Simulation summary

compound	case	functional	remark	result
single N2 molecule on suspended 1H-WS2 monolayer with two V_S, upper and lower face, at the nearest possible sites	dissociated and chemisorbed	r2SCAN+rVV10	one such state, which may not be the lowest	theoretical gap between the highest occupied and lowest unoccupied states at Γ for a sheet supercell of 79 atoms 1.69 eV
one He atom on free-standing monolayer h-BN with a 16-atom hole (four rings, fused as in pyrene) whose 10 rim atoms each carry one H	the relaxed defect's two sides differ, and one is called the upper, in its physisorption well on the upper side	HSE06-D3(BJ) on r2SCAN+rVV10 geometries	-	theoretical gap between the highest occupied and lowest unoccupied states at Γ for a sheet supercell of 122 atoms 5.79 eV
single Si atom on a freestanding 1H-WS2 monolayer with one S vacancy in the top surface	where it lands from below	HSE06-D3(BJ) on r2SCAN+rVV10 geometries	-	theoretical gap between the highest occupied and lowest unoccupied states at Γ for a sheet supercell of 80 atoms 1.04 eV
one HF molecule on free-standing monolayer h-BN with a triangular 16-atom hole (ten B and six N) whose 12 rim atoms are replaced by O	the relaxed defect's two sides differ, and one is called the upper, at the transition state for passing through	HSE06-D3(BJ) on r2SCAN+rVV10 geometries	-	theoretical gap between the highest occupied and lowest unoccupied states at Γ for a sheet supercell of 112 atoms 6.04 eV